First-principles data

Within WC, FeUS3 [No. 63] is found to have a net magnetic moment μ of 0.4 μB/atom.